Computed values

HSE06 + spin-orbit coupling run on NaPdPS4 in No. 140, holes finished: absolute Seebeck coefficient S(T = 300 K) at doping level N = 1e+18 cm⁻³ = 535 μV/K, absolute Seebeck coefficient S(T = 300 K) at doping level N = 1e+19 cm⁻³ = 338 μV/K, absolute Seebeck coefficient S(T = 300 K) at doping level N = 1e+20 cm⁻³ = 158 μV/K, absolute Seebeck coefficient S(T = 300 K) at doping level N = 1e+21 cm⁻³ = 50 μV/K
r2SCAN + spin-orbit coupling run on K2PdP2 in No. 63, electrons (remark: The undoped crystal's own electrons and holes change the coefficient by 10 μV/K or more up to 10¹⁹ per cm³ at 900 K, and the second set's often at heavier doping and lower temperature too. Those values hang on the gap, and on giving electrons and holes the same relaxation time. r2SCAN usually makes a gap too narrow. HSE06 gives these bands a gap of 1.77 eV) finished: absolute Seebeck coefficient S(T = 300 K) at doping level N = 1e+18 cm⁻³ = -690 μV/K, absolute Seebeck coefficient S(T = 300 K) at doping level N = 1e+19 cm⁻³ = -492 μV/K, absolute Seebeck coefficient S(T = 300 K) at doping level N = 1e+20 cm⁻³ = -296 μV/K, absolute Seebeck coefficient S(T = 300 K) at doping level N = 1e+21 cm⁻³ = -118 μV/K